PBE predicts that Al1 B1 N1 P1 [P3m1, No. 156] (+1% uniaxial strain along [11-20]) has an average volume per atom of 11.7 Å³/atom.
PBEsol predicts that α-Hf (-1% biaxial strain in the (0001) plane) has a strain perpendicular to the (0001) plane of 0.701 %.